Simulation summary

Si(001) 2x1 (rest of the surface covered with H), reaction SiF4(g) → SiF3* + F* (dissociative adsorption) at the two atoms of one dimer (bare Si and bare Si), simulation cell of area 2.36 nm²
functional: rev-vdW-DF2//r²SCAN+rVV10
remark: not checked against measurements
E(pre-reaction complex) − E(surface) − E(gas-phase reactant): -0.24 eV
ΔE from reactants at infinite separation to product: -1.88 eV

a-SiO2 surface, OH coverage 4.1 nm⁻², reaction O-SiCl3* + H2O → O-SiCl2(OH)* + HCl (co-reactant's ligand exchange; following O-H* + SiCl4 → O-SiCl3* + HCl; the grafted Si is bonded to one O of the surface), surface supercell of 1.45 nm²
functional: rev-vdW-DF2//r²SCAN+rVV10
remark: not checked against measurements; one patch of a glass that a learned potential made
adsorption energy before reaction, E(adsorbed) − E(separated): -0.51 eV
E_rxn (separated products vs. separated reactants): -0.05 eV
energy change from the separated reactants to the separated products, at the energetically preferred site found: -0.28 eV
reaction energy ΔE, separated reactants → adsorbed products (before desorption): -0.38 eV
energy needed to release the adsorbed product into the gas phase: 0.33 eV